Calculations on Sr3MgAl (Cmcm, No. 63) with r2SCAN yield an electrons per atom (filled shells, Al 3p) of 3.4 and a band centre from the Fermi level (filled shells, Al 3p) of -0.92 eV. Calculations on GeO2 (C2/c, No. 15) with r2SCAN yield an electrons per atom (filled shells, Ge 4s) of 0.5, a band centre from the valence band top (filled shells, Ge 4s) of -7.40 eV, an electrons per atom (filled shells, Ge 4p) of 1.0, a band centre from the valence band top (filled shells, Ge 4p) of -3.90 eV, an electrons per atom (filled shells, O 2p) of 5.0 and a band centre from the valence band top (filled shells, O 2p) of -1.96 eV. With r2SCAN, we obtain for BaDyIO6 (P312, No. 149) an electrons per atom (filled shells, O 2p) of 5.0 and a band centre from the valence band top (filled shells, O 2p) of -1.87 eV. Calculations on Hg2SnF6 (P-1, No. 2) with r2SCAN+rVV10 yield an electrons per atom (filled shells, Hg 5d) of 9.9, a band centre from the valence band top (filled shells, Hg 5d) of -4.52 eV, an electrons per atom (filled shells, Sn 5s) of 0.5, a band centre from the valence band top (filled shells, Sn 5s) of -7.41 eV, an electrons per atom (filled shells, Sn 5p) of 0.7 and a band centre from the valence band top (filled shells, Sn 5p) of -4.80 eV. Calculations on P4S3I2 (I-42d, No. 122) with r2SCAN+rVV10 yield an electrons per atom (filled shells, P 3p) of 3.1, an electrons per atom (filled shells, S 3p) of 4.3, an electrons per atom (filled shells, I 5p) of 5.1 and a band centre from the valence band top (filled shells, I 5p) of -1.70 eV. With r2SCAN, we obtain for Ca5In (P4/mmm, No. 123) an electrons per atom (filled shells, In 5s) of 1.7, a band centre from the Fermi level (filled shells, In 5s) of -5.19 eV, an electrons per atom (filled shells, In 5p) of 3.1 and a band centre from the Fermi level (filled shells, In 5p) of -1.39 eV. With r2SCAN, we obtain for RbAgRe2O8 (C2/m, No. 12) an electrons per atom (filled shells, O 2p) of 4.7 and a band centre from the valence band top (filled shells, O 2p) of -3.20 eV. Calculations on La4RuCu3 (P4/mmm, No. 123) with r2SCAN yield an electrons per atom (filled shells, Cu 3d) of 9.7 and a band centre from the Fermi level (filled shells, Cu 3d) of -3.05 eV. Calculations on RbK2HgF6 (P2_1/c, No. 14) with r2SCAN yield an electrons per atom (filled shells, F 2p) of 5.7 and a band centre from the valence band top (filled shells, F 2p) of -2.09 eV. With r2SCAN, we obtain for Hf3Ag4 (I4/mmm, No. 139) an electrons per atom (filled shells, Hf 5d) of 3.1, a band centre from the Fermi level (filled shells, Hf 5d) of -1.96 eV, an electrons per atom (filled shells, Ag 4d) of 9.7 and a band centre from the Fermi level (filled shells, Ag 4d) of -5.52 eV. With r2SCAN, we obtain for ZrNi5Sb (P4/mmm, No. 123) an electrons per atom (filled shells, Zr 4d) of 3.2, a band centre from the Fermi level (filled shells, Zr 4d) of -3.30 eV, an electrons per atom (filled shells, Ni 3d) of 8.9, a band centre from the Fermi level (filled shells, Ni 3d) of -2.20 eV, an electrons per atom (filled shells, Sb 5s) of 1.7 and a band centre from the Fermi level (filled shells, Sb 5s) of -10.48 eV. With r2SCAN, we obtain for CoAlSi (P2_1/m, No. 11) an electrons per atom (filled shells, Co 3d) of 8.1, a band centre from the Fermi level (filled shells, Co 3d) of -2.36 eV, an electrons per atom (filled shells, Al 3p) of 2.1, a band centre from the Fermi level (filled shells, Al 3p) of -4.28 eV, an electrons per atom (filled shells, Si 3p) of 2.8 and a band centre from the Fermi level (filled shells, Si 3p) of -4.73 eV. Calculations on PuMnBe2H8 (P-31m, No. 162) with r2SCAN yield an electrons per atom (filled shells, Pu 6d) of 1.9, a band centre from the valence band top (filled shells, Pu 6d) of -4.26 eV, an electrons per atom (filled shells, Pu 5f) of 5.3, a band centre from the valence band top (filled shells, Pu 5f) of -1.17 eV, an electrons per atom (filled shells, Mn 3d) of 6.3 and a band centre from the valence band top (filled shells, Mn 3d) of -2.10 eV. With r2SCAN+rVV10, we obtain for C2H7GdO8S (P-1) an electrons per atom (filled shells, C 2p) of 2.4, a band centre from the valence band top (filled shells, C 2p) of -4.16 eV, an electrons per atom (filled shells, O 2p) of 4.8, a band centre from the valence band top (filled shells, O 2p) of -2.88 eV, an electrons per atom (filled shells, S 3p) of 1.2 and a band centre from the valence band top (filled shells, S 3p) of -5.83 eV. With r2SCAN, we obtain for NbVCP (P6_3mc, No. 186) an electrons per atom (filled shells, Nb 4d) of 4.2, an electrons per atom (filled shells, V 3d) of 3.9, a band centre from the Fermi level (filled shells, V 3d) of -3.08 eV, an electrons per atom (filled shells, C 2p) of 3.3, a band centre from the Fermi level (filled shells, C 2p) of -4.64 eV and an electrons per atom (filled shells, P 3p) of 3.6. With r2SCAN, we obtain for Pd2Pt8Ge (C2/m, No. 12) an electrons per atom (filled shells, Ge 4p) of 2.6 and a band centre from the Fermi level (filled shells, Ge 4p) of -5.51 eV.